Calculated properties

* cubic TiN [#225], Ni diffusing by the vacancy mechanism, on Ti's site, paired with a vacancy of Ti: DFT-r2SCAN (remark: this method missed its lab check) activation energy of diffusion at a fixed vacancy concentration 2.89 eV
* Mo3Si [Pm-3n], Sb migration by the vacancy mechanism, on Mo's site, paired with a vacancy of Mo: PBEsol on r2SCAN geometries (remark: the same calculation in r2SCAN missed its lab check; an upper bound) activation energy of diffusion at a fixed vacancy concentration 1.44 eV
* HfC [Fm-3m], Ir migration by the vacancy mechanism, on C's site, paired with a vacancy of C: optB86b-vdW on r2SCAN geometries (remark: the same calculation in r2SCAN missed its lab check) activation energy of diffusion at a fixed vacancy concentration 2.98 eV
* RhAl [Pm-3m], W migration by the vacancy mechanism, on Al's site, paired with a vacancy of Al: optB86b-vdW on r2SCAN geometries (remark: the same calculation in r2SCAN missed its lab check) activation energy of diffusion at a fixed vacancy concentration 3.11 eV
* orthorhombic TiSi2 [#63], Be diffusing by the vacancy mechanism, on Si's site, paired with a vacancy of Si, axes a < c < b: RPBE on r2SCAN geometries (remark: the same calculation in r2SCAN missed its lab check) activation energy of diffusion at a fixed vacancy concentration 1.25 eV
* orthorhombic Mo2C [#60], Si diffusing by the vacancy mechanism, on Mo's site, paired with a vacancy of Mo, axes a < c < b: optB86b-vdW on r2SCAN geometries (remark: the same calculation in r2SCAN missed its lab check) activation energy of diffusion at a fixed vacancy concentration 2.24 eV
* hexagonal NbN [#187], Pd diffusing by the vacancy mechanism, on Nb's site, paired with a vacancy of Nb: PBEsol on r2SCAN geometries (remark: the same calculation in r2SCAN missed its lab check) activation energy of diffusion at a fixed vacancy concentration 2.17 eV
* tetragonal Ru2Al3 [#139], Zr diffusing by the vacancy mechanism, on Al's site, paired with a vacancy of Al: DFT-r2SCAN (remark: this method missed its lab check; a lower, disordered structure isn't counted; an upper bound) activation energy of diffusion at a fixed vacancy concentration 1.47 eV
* cubic PtAl2 [#225], Sb diffusing by the vacancy mechanism, on Al's site, paired with a vacancy of Al: DFT-r2SCAN (remark: this method missed its lab check) activation energy of diffusion at a fixed vacancy concentration 1.06 eV